Calculated properties

| Crystal | System | Method | Remark | Result |
|---|---|---|---|---|
| Cl_O defect in a-In-Ga-Zn-O with a cation ratio of In:Ga:Zn = 1:3:2 | at EF = E_CBM, against ½Cl₂ and ½O₂ | HSE06 | a learned potential made the glass; not checked against measurements | formation energy spread (1σ) over sites at charge +1 0.30 eV |
| hydroxylated α-cristobalite SiO₂(101) (single silanols, 4.9 OH/nm²) | reaction O-ZrCl3* + H → O-ZrCl2* + HCl (ligand's removal by a hydrogen atom; following O-H* + ZrCl4 → O-ZrCl3* + HCl; the grafted Zr is bonded to one O and one OH of the surface), 1.63 nm² surface cell | rev-vdW-DF2//r²SCAN+rVV10 | not checked against measurements | activation energy Ea measured from the adsorbed state 0.07 eV; relative energy of the TS (separated reactants = 0) 0.03 eV; reverse activation barrier Ea,r with respect to the adsorbed products 0.23 eV; largest energy rise from any state to any later state along the reaction coordinate, including product desorption 0.55 eV |
| rutile cell of 8 TiO₂ formula units in which 1 Al and 1 Ta occupy Ti sites | most stable configuration found, (110)-oriented film, +2% in-plane biaxial strain, P1 symmetry | HSE06 on r²SCAN+rVV10 geometries | not checked against measurements; for one orientation of the dopants | calculated bandgap energy 3.54 eV |
| generalized stacking fault at half of the 1/6[112̄] displacement on (111) in a random fcc Cu₀.₉₁₇Ti₀.₀₈₃ alloy | in the absence of segregation | PBEsol on r²SCAN geometries | not checked against measurements | generalized stacking fault energy per unit area 164 mJ/m² |
| near-interface O vacancy in Si₄O₅N₂/Si(001) | 0.3 Å into the amorphous Si4O5N2 from interface 1, total charge +1, reaction: Si-H-Si → Si-Si + H on a nearby anion | HISS | one path at one site in one model; an end point may not be fully relaxed; more than one step, with one saddle converged; the path dips below its start; not checked against measurements | forward activation energy 1.91 eV |
| clean surface of InGaZnO₄ in the amorphous phase | Ti atom (in C6H18N3Ti; bonded to 3 N, and to O of the surface) of reacted Ti(NMe2)4 (split into C6H18N3Ti (on O and Zn) and C2H6N (on Ga)), adsorbed at an areal density of 0.86/nm² | r²SCAN ΔSCF on r²SCAN+rVV10 geometries | its lab check passed, but had no case like this; one small patch, and a learned potential made the glass; its calibration, in a metal, may not carry over; other products may be lower; less sure, as electrons probably drifted into a level that the hole pulls down; less sure for a transition metal in a compound | Ti 2p3/2 BE (vs. E_vac of the adsorbate-free surface, one-point calibration to experiment) 462.63 eV |
| atomic hydrogen adsorbed on rhodium (111) with fluorine preadsorbed at 13.9 atoms/nm² | 1.01 nm² surface supercell | rev-vdW-DF2 | an adsorbed atom has sunk below the surface | net Bader charge of the adsorbate -0.09 e; ΔWF on adsorption -0.01 eV; highest harmonic wavenumber of the adsorbate 806 1/cm |
| dissociative ionization of gaseous AsO(OH)₂ into As(OH)₂ + O⁺ + 2 e⁻ by electron impact | - | CCSD(T)//ωB97X-D3(BJ) | not checked against measurements | thermodynamic energy threshold E_thr at 0 K 17.14 eV |
| β-Si₃N₄ | native Si interstitial, spin-1/2 center with charge +3, near-Cs symmetry | PBEsol on HSE06 geometries | - | integrated spin density summed over all N sites 0.44 electrons; integrated spin density summed over all Si sites 0.56 electrons |
| Pca2_1 HfO₂ (101) slab in vacuum (8 cation layers) | c as the polar axis, negative surface decorated with H⁺ and positive surface with OH⁻, 1 of each per 1×2 cell of area 73 Å² | r²SCAN+rVV10 | not checked against measurements | out-of-plane distance between metal-ion layers 1 and 2, numbered from the positively poled face 1.516 Å; out-of-plane distance between metal-ion layers 2 and 3, numbered from the positively poled face 1.946 Å; out-of-plane distance between metal-ion layers 3 and 4, numbered from the positively poled face 1.809 Å; out-of-plane distance between metal-ion layers 4 and 5, numbered from the positively poled face 1.824 Å; out-of-plane distance between metal-ion layers 5 and 6, numbered from the positively poled face 1.813 Å; out-of-plane distance between metal-ion layers 6 and 7, numbered from the positively poled face 1.930 Å |
| bare Ru(0001) | surface Ru atom (bonded to 9 Ru, and to 2 C of the adsorbate; level with the adsorbate-free surface's top heavy atom; one of 2 alike) beside the adsorbed product of the step RuCp2 → C10H9Ru* + H* (RuCp2 dissociates at a C-H bond of a ring), coverage 0.99 per nm² | PBEsol ΔSCF on r²SCAN+rVV10 geometries | its lab check passed, but had no case like this; the product may have lower forms | Fermi-referenced Ru 3d5/2 XPS binding energy calibrated to a single measured peak 279.77 eV; Ru 3d5/2 chemical shift referenced to the substrate's own Ru 3d5/2 line -0.22 eV |
| gas-phase reaction Hf(MeCp)Br3 → Hf(MeCp)Br2 + Br | - | a collision-limit estimate on CCSD(T)//PBE0-D3(BJ) | not checked against measurements | upper limit of log10 k∞ (k∞ in s⁻¹) at 200 °C -29.3; upper limit of log10 k∞ (k∞ in s⁻¹) at 300 °C -21.2; upper limit of log10 k∞ (k∞ in s⁻¹) at 400 °C -15.5 |